DFT results

[HSE06] ferroelectric orthorhombic HfO2, point defect W_{Hf} (remark: some electrons of W_Hf(-6) may be the host's own; W_Hf(-6) may not be converged; the host may rearrange around W_Hf(-6); shallow levels aren't counted): min. stable charge state = -6 e
[HSE06] wurtzite GaN, (B_{Ga}–As_{N}) defect complex (remark: shallow levels aren't counted): min. stable charge state = 0 e
[HSE06] α-Al2O3 in R-3c, interstitial H next to interstitial H (remark: shallow levels aren't counted): min. stable charge state = -2 e
[HSE06] HfZrO4 in Pc, Mg on Hf's site next to Sr on Hf's site, an ordered alloy (remark: shallow levels aren't counted): min. stable charge state = -4 e
[HSE06] β-Si3N4, (Si_{N}–Al_{Si}) defect complex (remark: shallow levels aren't counted): min. stable charge state = -2 e
[HSE06] m-ZrO2, (Y_{Zr}–La_{Zr}) defect complex (remark: shallow levels aren't counted): min. stable charge state = -2 e
[HSE06] rutile SnO2 in P42/mnm, Nb on Sn's site next to a vacancy of Sn (remark: Nb_Sn–v_Sn can rearrange into a lower defect; shallow levels aren't counted): min. stable charge state = -3 e
[HSE06] alpha-quartz SiO2 in No. 154, (Cu_{i}–Ga_{Si}) defect complex (remark: the host may rearrange around Ga_Si–Cu_i(-2); shallow levels aren't counted): min. stable charge state = -2 e
[HSE06] diamond cubic Si in Fd-3m, As on Si's site next to interstitial Si (remark: As_Si–Si_i(-1) has rearranged away from the named sites; shallow levels aren't counted): min. stable charge state = -1 e
[HSE06] tetragonal SrTiO3 in I4/mcm, Mg on Ti's site (remark: sensitive to the host's soft mode; the perfect host can distort, which the reference lacks; shallow levels aren't counted): min. stable charge state = -2 e
[HSE06] 4H-SiC, (V_{Si}–B_{Si}) defect complex (remark: B_Si–v_Si(-4) may not be converged; B_Si–v_Si can rearrange into a lower defect; shallow levels aren't counted): min. stable charge state = -4 e
[HSE06] anatase TiO2 in No. 141, (V_{Ti}–Nb_{Ti}) defect complex (remark: shallow levels aren't counted): min. stable charge state = -3 e
[HSE06] tetragonal GeO2, (V_{O}–V_{Ge}) defect complex (remark: v_Ge–v_O can rearrange into a lower defect; shallow levels aren't counted): min. stable charge state = -2 e
[HSE06] zinc-blende GaAs in F-43m, S on As's site next to Se on As's site (remark: the host may rearrange around S_As–Se_As(0); shallow levels aren't counted): min. stable charge state = 0 e
[HSE06] h-BN in P63/mmc, Al on B's site (remark: some electrons of Al_B(-2) may be the host's own; shallow levels aren't counted): min. stable charge state = -2 e
[HSE06] B4 ZnO, point defect Li_{Zn} (remark: Li_Zn probably holds its hole too weakly here; shallow levels aren't counted): min. stable charge state = -1 e